Calculated properties

β-silicon nitride, C-for-N substitution (C_{N}) (site 1 of 2), 1 in 16 by LAK -> total spin moment per cell 1 μB, highest spin magnetic moment among all atomic sites 0.398 μB
Al2NP (P3m1), (11-20) surface, 7.0 Å film by DFT (LDA) -> E_vac − E_VBM 5.4 eV